Calculated properties

Compound  Symmetry  Method  net spin moment [Bohr magnetons per atom]
cubic Ni3Sb4O6F6  No. 217  r2SCAN+U  0.00
CuInSnSe4  I-4  DFT-r2SCAN  0.00
tetragonal Ni37O40  No. 139  r2SCAN+U  0.00
rhombohedral Pd4Au3  No. 166  DFT-PBEsol  0.00